Simulation summary

formula  symmetry  system  functional  result
rhombohedral lanthanum scandium iron oxide La$_{2}$ScFeO$_{6}$  R$\bar{3}$  -  mBJ  net magnetization 0.50 μ_B/atom
InGa2As2Sb  P3m1  +2.4% uniaxial strain along [1-100]  MACE-MPA-0 (machine-learned potential)  total energy per atom referenced to zero strain 2.558 meV per atom; σ (uniaxial, tension positive) 1.253 GPa